Calculated properties

- a regular In-O bond near the interface of amorphous SiO2 on amorphous InGaZnO4 (model 2), 0.4 Å into the amorphous SiO2 from interface 1, total charge 0, reaction: In-O + H2O → In-OH + H-O: r2SCAN+rVV10 (remark: one path at one site in one model; the bonds that change differ from those named; an end point may not be fully relaxed; the start differs between HSE06 and r2SCAN; not checked against measurements) forward barrier 1.45 eV
- near-interfacial V_O center in the Al2O3 (amorphous)/β-Ga2O3(-201) stack, 5.0 Å into the amorphous Al2O3 from interface 1, total charge +1, reaction: H in the O vacancy → the vacancy + H on a nearby anion: HSE06 (remark: one path at one site in one model; the reactants have a lower arrangement; not checked against measurements) forward barrier 2.68 eV, reaction energy (final less initial state) 2.03 eV
- N DB with two Si back bonds and one Ga back bond near the Si3N4/GaN interfaces on the polar faces, 1.3 Å into the amorphous Si3N4 from interface 1, the Ga face, (0001), of GaN against Si3N4, total charge 0, reaction: N• + H2 → N-H + H: r2SCAN (remark: one path at one site in one model; the start was held apart, and is no minimum; the H2 is bound to the site; the released atom ends up bonded, not free; a doubtful saddle; no saddle lies above both ends; not checked against measurements) forward barrier 0.00 eV
- O vacancy near the SiO2/Si0.75Ge0.25(001) interface, with Si0.75Ge0.25 strained to Si, 5.7 Å into the amorphous SiO2 from interface 1, total charge 0, reaction: Si-Si + H2 → Si-H + H-Si: HSE06 (remark: one path at one site in one model; not checked against measurements) forward barrier 1.70 eV, reverse barrier 3.54 eV, reaction energy (final less initial state) -1.84 eV
- O-vacancy defect near the interface between Al2O3 and Ge(001), 0.4 Å into the amorphous Al2O3 from interface 1, the upper (001) face of Ge against Al2O3, total charge 0, reaction: among the atoms of the O vacancy + H2, a step that breaks Ge-H, Ge-H and Al-O and forms Ge-H, Ge-H, Ge-O, O-Al, Al-O and Al-H: RPBE (remark: one path at one site in one model; a more direct path may be much lower; not checked against measurements) forward barrier 0.75 eV, reverse barrier 0.60 eV
- an O vacancy near the interface of amorphous Y2O3 on amorphous SiO2, 1.3 Å into the amorphous Y2O3 from interface 1, total charge +1, reaction: H in the O vacancy → the vacancy + H on a nearby anion: r2SCAN (remark: one path at one site in one model; not checked against measurements) forward barrier 2.75 eV, reverse barrier 0.07 eV, reaction energy (final less initial state) 2.68 eV
- •Si≡Si3 defect near the HfO2/Si(001) interface, 0.6 Å into the Si from interface 1, the upper (001) face of Si against HfO2, total charge 0, reaction: Si• + H2O → Si-OH + H: LC-ωPBE (remark: one path at one site in one model; the released atom ends up bonded, not free; an end point may not be fully relaxed; more than one step, with one saddle converged; not checked against measurements) forward barrier 1.55 eV, reverse barrier 1.12 eV
- a C dangling bond (backed by three Si) near the interface of SiO2 on the polar faces of 4H-SiC, 0.8 Å into the 4H-SiC from interface 2, the C face, (000-1), of 4H-SiC against SiO2, total charge 0, reaction: C• + HF → C-F + H: r2SCAN+rVV10 (remark: one path at one site in one model; not checked against measurements) forward barrier 3.12 eV, reverse barrier 0.60 eV, reaction energy (final less initial state) 2.52 eV